We ran DFT (r2SCAN) on an O atom (bonded to 1 In, 1 Ga and 2 Zn; 3.50 Å from the defect) at an O vacancy holding one H (charge -1; as H on metal; the missing O was bonded to 1 Ga and 3 Zn; nearest metals Zn at 1.8 Å, Zn at 1.9 Å, Zn at 2.0 Å, Ga at 3.0 Å and In at 3.3 Å) in amorphous InGaZnO$_{4}$ (a-InGaZnO$_{4}$) (remark: not checked against measurements; a learned potential made the glass; it may ionize in a larger cell; metals trap two of the electrons, and in HSE06 such forms are almost never as stable as charge +1; without the cell's charged background, about 0.2 eV higher per unit of positive charge; with the core hole its sign may differ) and found that its initial-state chemical shift of the O 1s binding energy from its mean in the defect-free film is 0.14 eV and its initial-state O 1s core-level binding energy shift relative to the same atom in the defect-free structure is -0.57 eV.